FePdSe4 [P-1]; DFT-r2SCAN; volume per atom 18.0 Å³/atom
TiSe$_2$ [R$\bar{3}$m]; r2SCAN+rVV10; electronic density of states near the Fermi level (within about 0.2 eV) 0.220 states/eV per atom